Computed values

rev-vdW-DF2//r2SCAN+rVV10 gives the etch step (*N)2(*NH)SiCl + HF(g) → (*N)2(*NH)SiF + HCl(g) (HF replacing Cl) on NH₂/NH-terminated β-Si₃N₄(0001) (6.0 NH₂/nm², 6.0 NH/nm²) (simulation cell of 1.50 nm²) (remark: not checked against measurements) a binding energy of the reactant to the surface (negative if bound) of -0.48 eV, an E(separated products) − E(separated reactants) of -0.50 eV, an energy of the adsorbed products relative to the separated reactants of -0.84 eV and an energy required to desorb the volatile reaction product of 0.35 eV.

DFT-PBEsol predicts that Cl at the coincidence interface of Rh(111) with N-terminated wurtzite AlN(000-1) (one solute atom per 0.75 nm², matched at 4:3 surface cells, rotated by 30°, AlN strained by -0.1% and -0.1%) (remark: not checked against measurements; an idealized interface, with no sites tried inside the AlN) has an impurity segregation energy from substitutional solution in bulk rhodium, energetically most favourable site (negative if bound) of -1.62 eV.